Simulation summary

| compound | symmetry | system | method | remark | result | measured |
|---|---|---|---|---|---|---|
| Rb2PdF5 | P4/mmm | +2.4% biaxial strain in the (100) plane | GGA-PBEsol | - | volume 20.0 Å³ per atom | - |
| SrS3 (strontium sulfide) | P-421m | - | HSE | - | harmonic average of the effective mass of holes over crystal directions 1.333 m_e | - |
| Zr4SiSn | I422 | - | GGA-PBEsol | - | theoretical bandgap energy 0.00 eV | - |
| Ba2Zn3 | P-3m1 | - | GGA-PBEsol | - | N(E) within ~0.2 eV of E_F 0.853 states/eV per atom; polycrystalline shear modulus in the Voigt-Reuss-Hill approximation 11.31 GPa; aggregate Young's modulus Y (VRH) 29.17 GPa; elastic stiffness constant C11 65.70 GPa; elastic stiffness constant C12 19.46 GPa; elastic stiffness constant C13 5.33 GPa | - |
| Al2S2Te | I41md | - | r²SCAN | doubtful: two programs disagree under PBEsol | mean nearest-neighbour (NN) spacing 2.336 angstrom; cell parameter along the c axis 10.17 angstrom | - |
| CoNiIr4 intermetallic | P4/mmm | - | GGA-PBEsol | - | N(E) within ~0.2 eV of E_F 1.205 states/eV per atom; degree of spin polarisation around E_F -2.93 %; polycrystalline shear modulus in the Voigt-Reuss-Hill approximation 189.7 GPa; aggregate Young's modulus Y (VRH) 476.1 GPa; elastic stiffness constant C11 612.3 GPa; elastic stiffness constant C12 166.5 GPa | - |
| YTl2BiSe4 (yttrium thallium bismuth selenide) | P2/m | - | r²SCAN | - | average high-frequency dielectric constant 10.47; mean long-wavelength refractive index 3.235 | - |
| Ba2SrAg intermetallic | P4/mmm | - | PET-MAD-S 1.6 (machine-learned potential) | - | volume 46.5 Å³ per atom | - |
| BAlAs2 | Pmm2 | +3% isotropic strain within the (001) plane | r²SCAN | - | lowest Γ-point phonon frequency excluding acoustic modes (imaginary reported as negative) 84.81 cm⁻¹ | - |
| CrRh3 intermetallic | P63/mmc | - | GGA-PBEsol | - | volume 12.9 Å³ per atom | - |
| CsK2F3 | P-3m1 | - | DFT-LDA | - | volume 19.7 Å³ per atom | - |
| A15 Mo3Ge | Pm-3n | - | HSE | doubtful: it includes the strain energy of another functional's geometry | formation enthalpy -0.17 eV atom⁻¹ | formation enthalpy = -21 kJ/mol, or -0.0544 eV/atom |
| Sn2Pt2S7Te | Cm | - | HSE | - | formation enthalpy -0.44 eV atom⁻¹ | - |
| LiRuCl6 (lithium ruthenium chloride) | R-3 | - | GGA-PBEsol | not the ground state | formation enthalpy -0.80 eV atom⁻¹ | - |
| BaRh2Sn intermetallic | R-3m | - | HSE | - | N(E) within ~0.2 eV of E_F 0.393 states/eV per atom; Fermi-surface average of v_F 6.070 10⁵ m/s | - |
| GeClBr | C2/m | at 4 GPa | RS-DDH | - | theoretical direct gap E_g,dir 3.219 eV | - |
| La4AuGa | P4/mmm | - | MACE-MPA-0 (machine-learned potential) | - | volume 30.8 Å³ per atom | - |
| InGaSTe | Pm | -1% biaxial strain in the (001) plane | GGA-PBEsol | without LO-TO splitting | ω_max(Γ) 316 cm⁻¹ | - |
| ZrSe (zirconium selenide) | P4/nmm | - | PET-OMAD-S (machine-learned potential) | - | volume 19.7 Å³ per atom | - |
| CdTi2C (cadmium titanium carbide) | Cm | - | PET-OMat-S (machine-learned potential) | - | highest Γ-point phonon frequency of the simulation cell 664.2 cm⁻¹ | - |
| Hg7Se3Te4 | R3m | - | Stillinger-Weber (force field) | - | volume 31.2 Å³ per atom | - |
| Ti3N4 | R-3m | - | HSE | - | formation enthalpy -1.39 eV atom⁻¹ | - |
| Nb2Ag intermetallic | C2/m | - | N12 | - | N(E) within ~0.4 eV of E_F 0.708 states/eV per atom | - |
| stannite Cu2CdSnS4 | I-42m | - | r²SCAN | - | volume 21.2 Å³ per atom | - |
| In2AlGa3Sb6 (indium aluminum gallium antimonide) | P1 | - | SOGGA11 | - | formation enthalpy -0.01 eV atom⁻¹ | - |
| IrPt4 intermetallic | I4/m | uniaxial strain ε = +1% along [110] | GGA-PBEsol | - | N(E) within ~0.2 eV of E_F 1.536 states/eV per atom; E_strained − E_unstrained 1.152 meV per atom; uniaxial stress (+ tensile, − compressive) 2.396 GPa | - |
| Zr3NbGa2C2 (zirconium niobium gallium carbide) | P3m1 | - | PET-OMat-S (machine-learned potential) | - | formation enthalpy -0.72 eV atom⁻¹ | - |
| Sr2LuAgF8 (strontium lutetium silver fluoride) | I4/mmm | - | r2SCAN+D3(BJ)-ATM | - | m_e* 0.58 m_e | - |
| Pd4Ag3Au intermetallic | R-3m | - | SevenNet-l3i5 (machine-learned potential) | - | volume 16.6 Å³ per atom | - |
| IrPdO2 (iridium palladium oxide) | R-3m | - | PET-OMAD-S (machine-learned potential) | - | lowest Γ-point phonon frequency excluding acoustic modes (imaginary reported as negative) 123.2 cm⁻¹ | - |
| Cs6AgAuO2 (cesium silver gold oxide) | P-6m2 | - | GGA-PBEsol | - | lowest Γ-point phonon frequency excluding acoustic modes (imaginary reported as negative) 14.42 cm⁻¹ | - |
| InCuSn | F-43m | - | GGA-PBEsol | - | formation enthalpy -0.03 eV atom⁻¹ | - |